Q: What does DD-PBE0 on HSE06 geometries give for a pair made of a W dopant on a Hf site and a Mg dopant on a Hf site in monoclinic hafnium(IV) oxide (charge -1, spin 1/2, about C1 symmetry, nucleus: O with 3 Hf at 2.15 to 2.26 Å and 1 W at 2.17 Å, 2.17 Å from the atom with the most spin)?
A: The ¹⁷O hyperfine coupling (Axx + Ayy + Azz)/3 is -2.23 MHz, the anisotropic part b of the ¹⁷O hyperfine interaction (A∥ = a_iso + 2b) is -4.54 MHz, the ¹⁷O quadrupolar coupling constant CQ is -2.09 MHz and the integrated spin magnetization in the atom's Voronoi volume is 0.037 electrons.

Q: What does r2SCAN on HSE06 geometries give for a pair made of a Zn dopant on an Al site and a La dopant on an Al site in alpha-aluminum(III) oxide in R-3c (charge 0, spin 1/2, about C1 symmetry, nucleus: O with 4 Al at 1.85 to 1.98 Å, 2.54 Å from the atom with the most spin) (remark: in a test radical the isotropic part was over 25% off the all-electron value)?
A: The ¹⁷O hyperfine coupling (Axx + Ayy + Azz)/3 is -6.66 MHz and the anisotropic part b of the ¹⁷O hyperfine interaction (A∥ = a_iso + 2b) is -7.14 MHz.